zinc blende carborundum, Ru_Si defect, neutral charge state; HSE06 (partly with r²SCAN force constants) + T-matrix and Boltzmann transport (remark: the same calculation in r2SCAN missed its lab check; may not be converged in the phonon mesh; rough, as it's largely extrapolated to long waves; from a small supercell, whose images affect the defect strongly); lattice thermal conductivity at 300 K (1e21 defects/cm³): 80.1 W/(m K)
bare W(110), reaction Mo(PhEt)2 → C16H19Mo* + H* (by C-H scission; Mo(PhEt)2 = bis(ethylbenzene)molybdenum) at a full inhibitor layer of pyridine (bound by pyridine → C5H4N* + ½ H2; 4.7 per nm²), 1.48 nm² cell; rev-vdW-DF2//r²SCAN+rVV10 (remark: not checked against measurements; the inhibitors move aside, over an unknown barrier); activation barrier (from the adsorbed state): 2.17 eV